Computed values

hexagonal Ga$_9$Tl$_3$O$_2$S$_{13}$ (P$\bar{6}$, no. 174)
functional: r2SCAN meta-GGA
constant-volume specific heat (Cv, 298 K): 0.352 J/(g K)

trigonal SrBa$_2$Sb$_2$ (P$\bar{3}$m1, no. 164)
functional: r2SCAN+rVV10
Ba c-axis RMS displacement at 298 K: 0.138 angstrom
rms thermal displacement of Ba atoms normal to the c axis at 298 K: 0.127 angstrom
Sr c-axis RMS displacement at 298 K: 0.149 angstrom
rms thermal displacement of Sr atoms normal to the c axis at 298 K: 0.152 angstrom
Sb c-axis RMS displacement at 298 K: 0.120 angstrom
rms thermal displacement of Sb atoms normal to the c axis at 298 K: 0.123 angstrom

tetragonal SnGa$_4$Sb$_2$Te (I$\bar{4}$2m, no. 121), valence-band holes
functional: HSE06 + spin-orbit coupling
Seebeck coefficient at 900 K and a carrier concentration of 1e+18 cm⁻³: 296 uV/K
Seebeck coefficient at 900 K and a carrier concentration of 1e+19 cm⁻³: 364 uV/K
Seebeck coefficient at 900 K and a carrier concentration of 1e+20 cm⁻³: 190 uV/K
Seebeck coefficient at 900 K and a carrier concentration of 1e+21 cm⁻³: 79 uV/K

magnesite (MgCO3) (R-3c)
functional: r2SCAN meta-GGA
pressure derivative of the highest mode frequency: 4.7 cm-1/GPa
−d ln ω$_{max}$/d ln V: 0.36
minimum mode Grüneisen parameter γ$_{min}$ (ω ≥ 50 cm-1): -0.01
K: 113 GPa
expt.: bulk modulus = 114 GPa (magnesite, single crystal, 298 K, adiabatic)

wurtz-stannite GaCd$_2$AgSe$_4$
functional: r2SCAN+rVV10
mean Ag on-site force constant: 49 N/m
mean Cd on-site force constant: 89 N/m
mean Ga on-site force constant: 156 N/m
mean Se on-site force constant: 127 N/m

rhombohedral IrSr$_4$O$_6$ (R$\bar{3}$c, no. 167)
functional: r2SCAN meta-GGA
remark: may be too low, without LO-TO splitting
maximum phonon frequency: 585 cm^-1

La2W2O9 (P-1)
functional: r2SCAN meta-GGA
phonon free energy at 50 K: 66 meV/atom
phonon free energy at 100 K: 64 meV/atom
phonon free energy at 200 K: 53 meV/atom
phonon free energy at 298 K: 34 meV/atom
phonon free energy at 600 K: -60 meV/atom
phonon free energy at 1000 K: -239 meV/atom

monoclinic InTe$_2$Se (P2$_1$/m, no. 11)
functional: r2SCAN+rVV10
phonon free energy at 50 K: 18 meV/atom
phonon free energy at 100 K: 10 meV/atom
phonon free energy at 200 K: -21 meV/atom
phonon free energy at 298 K: -63 meV/atom
phonon free energy at 600 K: -236 meV/atom
phonon free energy at 1000 K: -526 meV/atom

rhombohedral HfP$_2$Se$_6$ (R3, no. 146)
functional: r2SCAN and r2SCAN+rVV10
ordinary refractive index: 2.863
index of refraction for c-polarized light: 2.290

LiNbO3-type OsLiO$_3$ (R3c, no. 161)
functional: r2SCAN meta-GGA
remark: without LO-TO splitting
highest optical phonon frequency at Γ: 778 cm^-1

cubic SiN$_2$ (Pa$\bar{3}$, no. 205)
functional: r2SCAN meta-GGA
r²SCAN-calculated energy gap at room temperature: 4.97 eV

rhombohedral ThAc$_3$Cs$_3$Se$_8$ (R$\bar{3}$m, no. 166), calculated at 300 K
functional: r2SCAN+rVV10
frequency ω at which the normalized cumulative κ$_L$ of 100 nm grains reaches 50%: 35 cm^-1
frequency ω at which the normalized cumulative κ$_L$ of 100 nm grains reaches 90%: 88 cm^-1

tetragonal InCuTe$_2$ (I$\bar{4}$2d, no. 122)
functional: r2SCAN + spin-orbit coupling
remark: The undoped crystal's own electrons and holes change the coefficient by 10 μV/K or more up to 10¹⁸ per cm³ at 600 K and up to 10¹⁹ at 900 K, and the second set's often at heavier doping and lower temperature too. Those values, of which some even have their sign reversed, hang on the gap, and on giving electrons and holes the same relaxation time. r2SCAN usually makes a gap too narrow. HSE06 gives these bands a gap of 0.80 eV
Seebeck coefficient S (undoped, DOS scattering, 300 K): -480 uV/K
Seebeck coefficient S (undoped, DOS scattering, 600 K): -232 uV/K
Seebeck coefficient S (undoped, DOS scattering, 900 K): -160 uV/K

orthorhombic PdNi$_2$O$_4$ (Cmmm, no. 65)
functional: HSE06 hybrid DFT
high-frequency dielectric constant: 5.61
n: 2.37
birefringence Δn: 0.566
normal-incidence reflectance below the band gap: 0.165
electronic part of the polarisability (α$_{el}$): 10.8 Å³ per formula unit

tetragonal ordered BeGe$_{0.5}$Si$_{0.5}$P$_2$ (I$\bar{4}$, no. 82)
functional: r2SCAN meta-GGA
longitudinal piezoelectric e constant maximised over direction: 0.17 C/m²
maximum longitudinal piezoelectric strain coefficient: 1.0 pC/N
largest shear piezoelectric modulus d: 1.8 pC/N
magnitude of the hydrostatic piezoelectric coefficient d$_h$: 0.0 pC/N
longitudinal piezoelectric g constant maximised over direction: 10.5 mV m/N
max. thickness-mode k²: 0.1 %

hexagonal GaYO$_3$ (P6$_3$cm, no. 185)
functional: r2SCAN meta-GGA
maximum polar-mode LO frequency ω$_{LO}$: 729 cm^-1

tetragonal ScAgBa$_2$O$_4$ (P4/mmm, no. 123), calculated at 300 K
functional: r2SCAN meta-GGA
lattice thermal conductivity κ$_L$: 3.4 W/m·K
isotopically pure κ$_{ph}$: 3.4 W/m·K
κ$_L$ at 100 nm grain size: 2.6 W/m·K
lattice heat diffusivity: 1.7 mm²/s
ρc_v: 1.99 MJ/(m³ K)
heat-capacity-weighted anharmonic phonon linewidth as a percentage of frequency: 4.7

CoSn(SO4)2 (P-1)
functional: r2SCAN+U and HSE06
remark: has imaginary modes
high-frequency dielectric constant: 3.12
n: 1.77
birefringence Δn: 0.031
normal-incidence reflectance below the band gap: 0.077
electronic part of the polarisability (α$_{el}$): 15.5 Å³ per formula unit
maximum polar-mode LO frequency ω$_{LO}$: 1255 cm^-1

Sc3Sb2Te (Immm)
functional: PBEsol + spin-orbit coupling
electrical resistivity at 300 K: 21.0 μΩ-cm

orthorhombic VAgRb$_2$S$_4$ (Fddd, no. 70)
functional: r2SCAN and r2SCAN+rVV10
high-frequency dielectric constant: 4.29
vibrational part of the static dielectric constant: 2.53
n: 2.07
birefringence Δn: 0.360
normal-incidence reflectance below the band gap: 0.122
electronic part of the polarisability (α$_{el}$): 27.4 Å³ per formula unit

CaZn3O4 (Amm2), holes
functional: r2SCAN + spin-orbit coupling
max. power factor/τ (T = 300 K): 18 ×10¹⁰ W/(m K² s)
max. power factor/τ (T = 600 K): 39 ×10¹⁰ W/(m K² s)
max. power factor/τ (T = 900 K): 51 ×10¹⁰ W/(m K² s)

orthorhombic Hf$_3$PN$_6$ (Cmc2$_1$, no. 36)
functional: r2SCAN + spin-orbit coupling
remark: The undoped crystal's own electrons and holes change the coefficient by 10 μV/K or more up to 10²¹ per cm³ at 300 K, up to 10²¹ at 600 K and up to 10²¹ at 900 K, and the second set's often at heavier doping and lower temperature too. Those values, of which some even have their sign reversed, hang on the overlap, and on giving electrons and holes the same relaxation time. r2SCAN can close a real gap. HSE06 gives these bands no gap
Seebeck coefficient S$_c$ of the undoped material at room temperature: -2 uV/K
Seebeck coefficient S$_c$ of the undoped material at 600 K: -5 uV/K
Seebeck coefficient S$_c$ of the undoped material at 900 K: -7 uV/K

rhombohedral PtHo$_7$I$_{12}$ (R$\bar{3}$, no. 148)
functional: r2SCAN+rVV10
remark: has imaginary modes
maximum imaginary frequency in the phonon spectrum (given as negative): -37 cm^-1

VSiO3 (C2/c)
functional: r2SCAN+U
√⟨u²⟩ per Cartesian component for V at 0 K: 0.039 angstrom
√⟨u²⟩ per Cartesian component for Si at 0 K: 0.039 angstrom
√⟨u²⟩ per Cartesian component for O at 0 K: 0.052 angstrom